{"compound": "NiCuSn2", "space_group": "P63/mmc", "method": "phonons alone in PBEsol, at 300 K", "300 K mean free path of conduction electrons [nm]": 16.6}
{"compound": "Cs2MgH4", "space_group": "I4/mmm", "method": "DD-RSH-CAM with spin-orbit coupling", "computed energy gap [eV]": 5.28}
{"compound": "Pb2ZrTiO6", "space_group": "P4mm", "method": "G0W0 from r²SCAN (with r²SCAN's spin-orbit coupling added)", "computed spin-orbit-corrected G0W0 minimum direct gap [eV]": 3.84, "computed energy difference between the lowest direct and fundamental quasiparticle gaps (G₀W₀ including spin–orbit coupling) [eV]": 0.21}
{"compound": "AlTaO4", "space_group": "C2/m", "method": "r2SCAN", "high-frequency dielectric constant": 3.65, "lowest Γ-point optical vibrational wavenumber [cm^-1]": 97, "highest zone-centre phonon wavenumber with the longitudinal-optical (LO) correction [cm^-1]": 1054}
{"compound": "WOBr3", "space_group": "C2/m", "method": "HSE06", "computed energy gap [eV]": 1.16}
{"compound": "K2Sn2O3", "space_group": "R32", "method": "PBEsol", "formation energy [eV atom⁻¹]": -1.47}
{"compound": "Li2ZrN2", "space_group": "P-3m1", "method": "HSE06", "net magnetic moment μ [μB per atom]": 0.00}
{"compound": "BaPt(CN)4", "space_group": "P4/mmm", "method": "r²SCAN+rVV10", "density ρ [g/cm^3]": 3.45, "cohesive energy per atom [eV atom⁻¹]": 6.09}
{"compound": "Li3Cu2In5O10", "space_group": "R-3m", "method": "r2SCAN", "computed Kane energy E_P of the lowest direct interband transition [eV]": 0.00}
{"compound": "NaBa2O", "space_group": "Cmme", "system": "wavelength: 633, thickness: 10", "method": "r²SCAN+rVV10", "minimum principal-axis plasma energy ħω_p,min [eV]": 2.11, "ratio of the second-largest to the largest principal plasma energy": 0.90, "energy width ΔE of the transparent range above the lowest plasmon resonance [eV]": 0.76, "633 nm reflectivity [%]": 60, "plasmonic quality factor −ε_1/ε_2 at 633 nm": 1.37, "L*": 74}
{"compound": "YB6", "space_group": "Pm-3m", "system": "element: Y", "method": "PBEsol, harmonic", "softest optical mode frequency at q = 0 in GGA-PBEsol (negative if unstable) [cm^-1]": 106, "PBEsol wavenumber of the highest mode at q = 0 with no LO-TO correction [cm^-1]": 1365, "lowest phonon frequency at cell-doubling q-points (PBEsol, negative if imaginary) [cm^-1]": -13, "ω_max (PBEsol phonons) [cm^-1]": 1365}
{"compound": "CsTaWN4", "space_group": "P63", "method": "r2SCAN", "average volume per atom [Å³ per atom]": 21.5}
{"compound": "NaBaSiP2", "space_group": "Fmmm", "method": "r2SCAN", "density ρ [g/cm^3]": 3.20, "decomposition energy ΔE_d (compound minus competing phases) [meV atom⁻¹]": 167, "cohesive energy per atom [eV atom⁻¹]": 3.56, "DOS(E_F) [per eV per atom]": 0.02}
{"compound": "SrZnSi", "space_group": "P63/mmc", "method": "r²SCAN, for the best-conducting or the mean polarisation", "remark": "above a zero of ε1 at 0.56 eV that is too damped to count", "lowest plasmon energy for the most conductive or the average polarisation [eV]": 12.08}
{"compound": "MoS2", "space_group": "P-6m2", "system": "start: r²SCAN", "method": "GW (G0W0 from r²SCAN)", "computed energy gap [eV]": 1.73}
{"compound": "Y2MgNi2", "space_group": "Cmmm", "method": "PBE", "lowest Drude plasma frequency in any crystal direction [eV]": 3.41, "ω_p (maximum over directions) [eV]": 4.16, "root mean square Fermi velocity [10⁵ m/s]": 3.76, "resistivity–MFP product [10⁻¹⁶ Ω m²]": 14.4, "ρ × λ (best axis) [10⁻¹⁶ Ω m²]": 11.8, "resistivity scaling figure of merit ρ_0 × λ (worst axis) [10⁻¹⁶ Ω m²]": 16.7}